Calculated properties

At the rev-vdW-DF2 level, the band of the Si-I stretch of I bonded to Si (mixed with the skeletal bend at SiH2 bonded to I and O; one mode per cell) at the reacting site after the step O-H* + SiH2I2 → O-SiH2I* + HI on (101)-oriented alpha-cristobalite SiO$_{2}$ with 4.9 Q3 Si-OH surface sites per nm² (A$_{cell}$ = 1.6 nm²) (remark: the product may have lower forms) shows a mean length of the stretching bonds of 2.487 Å.